Simulation summary

At the DFT-PBEsol level, Ca₂SiSe₂S₂ in No. 9 shows a hole mass (harmonic mean over directions) of 1.234 m_e, a shear modulus (Hill average) of 20.21 GPa, a Young's modulus (Hill average) of 51.65 GPa, a highest zone-centre vibration of the computed cell of 524.8 cm⁻¹, an energy of mixing from Ca2SiS4 and Ca2SiSe4 in the Ama2 structure of -5.008 meV/atom and a Poisson's ratio (Hill average) of 0.278.
According to MVS, InGaS3 in P21/m (remark: doubtful) has a hole mass (harmonic mean over directions) of 1.620 m_e.
At the DFT (LDA) level, Zn₃STe₂ in No. 44 shows a hole mass (harmonic mean over directions) of 0.197 m_e.
According to PBEsol+D3, Cd₂MgZn₃Te₆ in No. 1 has a hole mass (harmonic mean over directions) of 0.216 m_e and an energy of mixing from CdZn2Te3 and CdMg2Te3 in the Cc structure of 4.949 meV/atom.
According to DFT-PBEsol, Na₂ZnSiSe₄ in No. 82 has a hole mass (harmonic mean over directions) of 0.498 m_e, an elastic constant C11 of 62.68 GPa, an elastic constant C12 of 24.78 GPa, an elastic constant C13 of 27.08 GPa and an elastic constant C33 of 24.54 GPa.
According to SCAN+rVV10, CaPbCdO₂Cl₂ in No. 8 (remark: doubtful) has a hole mass (harmonic mean over directions) of 1.043 m_e.
According to WC, Ca₂CN₂Cl₂ in No. 12 has a hole mass (harmonic mean over directions) of 1.610 m_e.
At the optB88-vdW level, HgHI in No. 1 shows a hole mass (harmonic mean over directions) of 0.837 m_e.